orthorhombic Mn1 S2 Sr1 in Pnma, #62 | r2SCAN+rVV10 | formation enthalpy -1.79 eV/atom
cubic Pa1 Pb3 in Pm-3m, #221 | OFR2 | formation enthalpy -0.07 eV/atom
hexagonal Rb1 Te1 in P6_3/mmc, #194 | vdW-DF-cx | formation enthalpy -0.82 eV/atom
monoclinic Ir4 La3 Mg7 in C2/m, #12 | DFT (r2SCAN) | formation enthalpy -0.49 eV/atom
rhombohedral Co3 Se8 in R-3, #148 | DFT (r2SCAN) | formation enthalpy -0.26 eV/atom
tetragonal Al4 Mn1 S8 Zn1 in P-4, #81 | r2SCAN+rVV10 | formation enthalpy -1.21 eV/atom
orthorhombic Cu4 Ge4 Sc3 in Immm, #71 | DFT (r2SCAN) | formation enthalpy -0.62 eV/atom
monoclinic Ge2 La1 O7 Sc1 in C2, #5 | DFT (r2SCAN) | formation enthalpy -2.78 eV/atom
TiW4 in R-3m | DFT (r2SCAN) | formation enthalpy -0.09 eV/atom
tetragonal Au6 In1 Li2 in P4_2/mnm, #136 | DFT (r2SCAN) | formation enthalpy -0.36 eV/atom
rhombohedral Ag1 La1 O2 in R-3m, #166 | r2SCANh | formation enthalpy -2.39 eV/atom
trigonal As1 Hg1 Sb1 in P3m1, #156 | optB86b-vdW | formation enthalpy 0.05 eV/atom